Simulation summary

formula; symmetry; case; method; theoretical band gap [eV]; experiment
NpCuPO; #129; -; DFT-LDA; 0.00; -
CsCrSO₆; #149; spins parallel; HSE06 hybrid DFT; 2.02; -
YZrNO₂; #24; at 8 GPa; WC; 2.24; -
Os2Au5Si; Pbam; on the lattice of Fe2Au5Si; HISS; 0.00; -
RhSeBr; #156; on the lattice of RhTeBr; rev-vdW-DF2; 0.78; -
Sn₇Pb₆Si; #160; -; N12; 0.00; -
Sb₂AlNAs₂; #164; -; WC; 0.00; -
Cd₃Be₅S₄Se₄; #156; at 16 GPa; HSE06 hybrid DFT; 1.27; -
Rb₂NiF₅; #123; spins alternating (110) planes; DFT (PBEsol); 0.00; -
Pb₂Ge₃C; #8; at 8 GPa; DFT (PBEsol); 0.00; -
C₄Cl₄S₃; #2; at 1 GPa; HSE06+D3; 3.07; -
Li4Nb4SO7; Cm; -; r2SCAN meta-GGA; 1.61; -
Sn₃Bi₂Se₆; #162; -; DFT (PBEsol); 0.00; -
VWFe; #129; -; DFT (PBEsol); 0.00; -
LaCo; P63/mmc; -0.5% biaxial strain in the (0001) plane; DFT (PBEsol); 0.00; -
LuI3O9; P21/c; on the lattice of EuI3O9; PBEsol+SOC; 3.05; -
Li4NI; P4/nmm; -; DFT-LDA; 0.29; -
Cs4KCuO2S; P4/mmm; -; DFT (PBEsol); 0.88; -
CaSn2Te3; P-3m1; -; B3LYP; 1.60; -
V₂WSiGe₅; #1; -1.2% uniaxial strain along [010]; HSE06 hybrid DFT; 0.00; -
orthorhombic-I HfO₂; -; -; DFT (PBEsol); 4.22; HfO2 (phase not stated): band gap = 5.55 eV
BaFeO₂H; #123; spins 120° spiral; DFT-LDA; 0.00; -
HfTi2C2; P3m1; -; HSE06 hybrid DFT; 0.00; -
IrSn2; Fm-3m; -; HSE06 hybrid DFT; 0.00; band gap = 0 eV (a metal, no gap)